{"formula": "monoclinic ordered W0.4Mo0.6S1.8Se0.2", "sg": "Cm", "case": "ultrathin sheet, 2 layers", "xc": "DFT (LDA)", "remark": "doubtful", "ionization energy [eV]": 5.44}
{"formula": "monoclinic PbGe2F6", "sg": "C2/m", "case": "(010) face, 13.9 Å film", "xc": "hybrid DFT (HSE06)", "ionization energy [eV]": 6.43}
{"formula": "rhombohedral ordered Hg0.2Zn0.8S0.4Te0.6", "sg": "R3m", "case": "(11-20) face, 4.1 Å film", "xc": "r2SCAN+rVV10", "ionization energy [eV]": 5.81}
{"formula": "monoclinic ScSbSeTe2", "sg": "C2/m", "case": "ultrathin sheet, 2 layers", "xc": "r2SCAN+D3(BJ)", "ionization energy [eV]": 5.38}
{"formula": "chalcopyrite CuGaSe2", "sg": "I-42d", "case": "(110) surface, 5.9 Å film", "xc": "LDA+U", "ionization energy [eV]": 5.86}
{"formula": "rhombohedral TlKI2", "sg": "R-3m", "case": "(11-20) face, 7.4 Å film", "xc": "DFT (r2SCAN)", "ionization energy [eV]": 5.21}
{"formula": "orthorhombic TaRb3Se2Po2", "sg": "Fmm2", "case": "(110) face, 8.5 Å film", "xc": "DFT-PBEsol", "ionization energy [eV]": 4.80}
{"formula": "cubic Al2Zr3O", "sg": "P4_132", "case": "(001) face, 5.5 Å film", "xc": "DFT (r2SCAN)", "ionization energy [eV]": 3.40}
{"formula": "double perovskite RuNiLa2O6", "case": "(010) face, 11.3 Å film", "xc": "r2SCAN+rVV10", "ionization energy [eV]": 4.53}
{"formula": "tetragonal AuCuRb2Cl6", "sg": "I4/mmm", "case": "(100) face, 7.0 Å film", "xc": "hybrid DFT (HSE06)", "ionization energy [eV]": 6.76}
{"formula": "TiMo2S3Se3", "sg": "Cm", "case": "sheet, 1 layer", "xc": "rMS-RPBEl", "remark": "doubtful", "ionization energy [eV]": 5.77}
{"formula": "Mg2Cd3S2Se3", "sg": "Cm", "case": "(010) surface, 4.2 Å film", "xc": "DFT (r2SCAN)", "ionization energy [eV]": 6.39}
{"formula": "CuSnBiTe3", "sg": "P21/m", "case": "(110) surface, 7.7 Å film", "xc": "vdW-DF2", "ionization energy [eV]": 4.64}
{"formula": "tetragonal Ag2KPSe4", "sg": "I-42m", "case": "(100) face, 13.7 Å film", "xc": "r2SCAN+rVV10", "ionization energy [eV]": 4.70}
{"formula": "rhombohedral ordered Cd0.2Hg0.2Zn0.6Te", "sg": "R3m", "case": "(11-20) face, 8.8 Å film", "xc": "HISS", "ionization energy [eV]": 5.92}
{"formula": "orthorhombic ScLuO3", "sg": "Pnma", "case": "(100) face, 8.4 Å film", "xc": "DFT-PBEsol", "ionization energy [eV]": 5.85}